Computed values

At the binary-encounter-Bethe (BEB) theory on G0W0 levels//ωB97X-D3(BJ) level, gaseous Cr(C2H4)(CO)5 (name: pentacarbonyl(ethylene)chromium) (remark: not checked against measurements) shows a total ionization cross section at an incident electron energy of 50 eV of 22.1 Å², a total ionization cross section at an incident electron energy of 70 eV of 24.4 Å², a total ionization cross section at an incident electron energy of 100 eV of 24.8 Å², a total ionization cross section at an incident electron energy of 200 eV of 21.0 Å², a total ionization cross section at an incident electron energy of 500 eV of 13.0 Å² and a total ionization cross section at an incident electron energy of 1000 eV of 8.08 Å². At the r2SCAN molecular dynamics level, the recoil ejection of Hf from the surface of bare HfN(100) surface (kick along the outward normal to the Hf atom, which has 5 Hf-N bonds to the surface and lies 0.14 Å below the highest atom, 0.82 nm² cell at 0 K, one trajectory after a recoil of 10.5 eV) shows a potential energy change at 178.86 fs of 8.83 eV and a potential energy change at 226.57 fs of 8.79 eV. According to RPBE on r2SCAN geometries, Zr_Mo substitutional defect in amorphous Mo2C (mean over sites) (remark: not checked against measurements; a learned potential made the glass; only 2 sites gave a value; sites were chosen for an easy hop of the host's atom) has a solute–vacancy binding energy for an adjacent Mo vacancy (positive = attraction) of 0.51 eV, a barrier to jump into a neighbouring Mo vacancy of 0.71 eV and a difference in vacancy-mediated diffusion activation energy from Mo self-diffusion, taken as barrier difference less vacancy binding energy of -0.89 eV. At the HSE06 on r2SCAN geometries level, a hydroxyl's O at interstitial H (charge -1; with two electrons trapped on metals) in a-InZnO (In:Zn = 1:3) (remark: such values missed their lab check; a learned potential made the glass; most sites may ionize in a larger cell; most sites include a lasting rearrangement of the glass; most sites are probably less stable than at charge +1) shows a magnitude of the ¹⁷O quadrupole coupling constant C_Q (e²qQ/h), mean of 7 sites bonded to 3 Zn of 5.16 MHz.